Calculated properties

Crystal; Symmetry; System; Theory; Remark; Result
the reaction Si2Cl6* → 2 SiCl3* on Ni/Si-terminated NiSi(111) precovered with 1.7 CH2CHCH2 per nm²; -; 1.16 nm² cell; harmonic transition-state theory on RPBE//rev-vdW-DF2; "the layer rearranges into a higher form than its reference, and a lower one may exist; DFT didn't follow the whole path; may be too fast, as any rise to the separated fragments isn't counted"; log₁₀ of the reaction probability per gas-surface collision at 300 °C, without blocking by the layer -28.1
α-Ga2O3 (R-3c) with In on 1.56% of the Ga sites (6.5×10²⁰ cm⁻³); -; periodic array of neutral dopants, at the undoped r2SCAN lattice, no spin-orbit coupling; r2SCAN meta-GGA; not checked against measurements; number of mobile carriers per dopant in the bands of the host 0.00
HfF3-NH2 + HF reaction in water (Hf–N cleavage, cluster model of an oxidized Hf nitride surface); -; 3 further explicit waters, etchant at 1 mol/L, a path on which the metal first binds the new group; ωB97M-V/C-PCM//B3LYP-D4; "this method missed its lab check; the change with temperature is unreliable; the metal has fewer neighbors than in many solids, so may react far more easily than its film; the metal may hold too few waters; ωB97M-V's barriers on metals are below measured ones"; log10 of the per-bond transition state theory rate in s⁻¹ at 80 °C in 1 M etchant 6.4
HBr on fluorinated α-Al2O3(0001) with a terminal F coverage of 5.1 nm⁻² and a bridging F coverage of 5.1 nm⁻²; -; coverage 0.73 per nm², intact; rev-vdW-DF2//r2SCAN+rVV10; not checked against measurements; E_ads (negative for stable adsorption) -0.29 eV
(0001) surface of β-Si3N4 with OH and NH coverages of 6.0 and 6.0 nm⁻²; -; ordered monolayer of the silanetriol C6H3F5O3Si (O-H* + R-Si(OH)3 → O-Si(OH)2R* + H2O, R = pentafluorophenyl); BEEF-vdW on rev-vdW-DF2 geometries; "this kind of calculation missed its lab check; the silanes aren't cross-linked"; most favorable packing density by energy per molecule (2 or 4) 2.00 molecules/nm²
diffusion of the substitutional Si–V_Al complex along the [1-10]-axis Σ3 (111) symmetric tilt grain boundary of RhAl (CsCl type); -; -; r2SCAN meta-GGA; not checked against measurements; E_segr vs the same defect in bulk RhAl (<0 = bound) -1.20 eV
WC; P-6m2; Br trapped at a vacancy of W, Br next to 6 C and 2 W; r2SCAN+rVV10 on rescaled r2SCAN geometries; "not checked against measurements; the small cell strains the interstitial, raising its energy"; "ZPE-uncorrected E_bind(Br_i–vacancy) with attraction taken as positive 7.95 eV; Eb(Br–vacancy) for interstitial Br (positive = bound, incl. r²SCAN ZPE) 7.99 eV"
Ge(111), with one H on each top Ge atom; -; reaction Ge-H* + SiH3(NiPr2) → Ge-SiH3* + HNiPr2 (ligand exchange on a hydrogen-ended surface), 1.25 nm² cell; HSE06-D3(BJ)//r2SCAN+rVV10; not checked against measurements; "pre-reaction adsorption energy, negative when bound -0.58 eV; energy of reaction between isolated reactants and isolated products -0.32 eV; reaction energy excluding product desorption (separated reactants to adsorbed products) -0.55 eV; desorption energy of the gaseous product 0.23 eV"
a-Ga-Zn-O (cation ratio Ga:Zn = 2:1); -; "Ga atom (bonded to 5 O; 3.15 Å from the defect) at an O vacancy holding two H (charge +2; as one H on metal and a hydroxyl; the missing O was bonded to 2 Ga and 2 Zn; nearest metals Ga at 1.7 Å, Ga at 2.3 Å, Zn at 2.4 Å, Zn at 2.5 Å and Ga at 3.5 Å)"; r2SCAN meta-GGA; "such values missed their lab check; a learned potential made the glass"; "⁷¹Ga quadrupolar coupling constant C_Q 15.7 MHz; quadrupolar asymmetry parameter ηQ 0.37"
non-crystalline In–Ga–Zn oxide with [In]:[Ga]:[Zn] = 1:1:4; -; "O atom (bonded to 4 Zn; 3.81 Å from the defect) at interstitial H (charge -1; as H on metal; nearest metals Zn at 1.6 Å, Zn at 1.8 Å, Zn at 2.7 Å, Zn at 3.0 Å and Ga at 3.1 Å)"; r2SCAN meta-GGA; "not checked against measurements; a learned potential made the glass; usually not the lowest form at this charge; without the cell's charged background, about 0.2 eV higher per unit of positive charge; with the core hole its sign may differ"; "O 1s binding energy shift in the initial-state approximation, relative to the O mean in the pristine film -0.46 eV; initial-state contribution to the O 1s binding energy shift, referenced to the same atom with no defect present -0.20 eV"
(101)-oriented alpha-cristobalite SiO2 with a silanol number of 4.9 OH/nm2 (all single silanols); -; reaction OH* + AcOH → OAc* + H2O (surface group's replacement), 1.63 nm² cell; transition-state theory on HSE06-D3(BJ)//r2SCAN+rVV10; not checked against measurements; "log10(r/s⁻¹) per free site from the gas at 1 Torr and 100 °C -5.0; log10(r/s⁻¹) per free site from the gas at 1 Torr and 200 °C -3.9; log10(r/s⁻¹) per free site from the gas at 1 Torr and 300 °C -3.1; log10(r/s⁻¹) per free site from the gas at 1 Torr and 400 °C -2.6; log10 of the rate constant (s⁻¹) for reaction from the adsorbed state at 100 °C -4.9; log10 of the rate constant (s⁻¹) for reaction from the adsorbed state at 200 °C -1.3"
4H-SiC; P63mc; N-Be pair (N_{C}–Be_{Si}), 4H polytype, charge 0, spin 1/2, on the hexagonal site of C and the hexagonal site of Si, about Cs symmetry, nucleus: N with 3 Si at 1.85 Å and 1 Be at 1.89 Å, part of the defect, 3.25 Å from the atom with the most spin; HSE06 hybrid DFT; -; "smallest-magnitude principal value of the ¹⁴N hyperfine tensor -0.33 MHz; ¹⁴N HFC principal value Aii (second largest in magnitude) -0.41 MHz; largest-magnitude principal component of the nitrogen-14 hyperfine interaction 1.42 MHz; core spin-polarisation contribution to the ¹⁴N Fermi contact term -0.47 MHz"